When bismuth-site tin (3-fold site) in Bi2 Ca1 O6 Ti1 (space group R3) (1-in-6 replacement) is calculated with r2SCAN, the M_tot per cell is 1 μ_B and the highest spin moment of any atom is 0.335 μ_B.
When a sheet of O1 S1 Sb2 Se1 (space group C2/m) (1L) is calculated with HSE06+D3, the calculated band-gap energy is 2.48 eV.
We ran r2SCAN+SOC on a neutral lanthanum monovacancy (next to 1 As, 2 S and 3 Te) in As1 La8 S3 Te4 (space group R-3m) (32-atom supercell) and found that its mean density of states in a window of roughly ±0.4 eV centred on E_F is 0.446 states/eV per atom.
We ran r2SCAN+SOC on tin-site antimony in Bi1 Cu3 Sn2 (space group P6_3/mmc) (1-in-12 replacement) and found that its mean density of states in a window of roughly ±0.4 eV centred on E_F is 0.390 states/eV per atom.
When germanium-site aluminum in As1 Ge2 Pd6 (space group P31m) (1-in-12 replacement) is calculated with PBEsol (remark: doubtful), the mean density of states in a window of roughly ±0.4 eV centred on E_F is 0.224 states/eV per atom.
When aluminum-site cadmium in Al1 Ca1 Cu2 S4 (space group I-42m) (1-in-4 replacement) is calculated with HSE06, the mean density of states in a window of roughly ±0.4 eV centred on E_F is 0.277 states/eV per atom.
When As4 B1 Cs6 Ga1 (space group C2) is calculated with PBEsol+D3(BJ), the electron effective mass is 0.31 m0.
When arsenic-site silicon in As1 Cu1 Pd5 (space group P4/mmm) (1-in-4 replacement) is calculated with PBEsol, the substitution energy E_sub is -0.82 eV.